DFT results

At the MACE-MPA-0 (machine-learned potential) level, SrGeSn2O6 (Imm2) shows a heat of formation of -1.91 eV/atom.
At the GGA-PBEsol level, Ge3S2Se (P4/mmm) shows an average volume per atom of 19.9 Å³/atom.
According to SevenNet-0+D3(BJ) (machine-learned potential), double perovskite strontium aluminum tantalate (Fm-3m) has an average volume per atom of 11.9 Å³/atom.
At the OFR2 level, CuBaGe (P6_3/mmc) shows a N(E) within ~0.2 eV of EF of 0.728 states/eV per atom.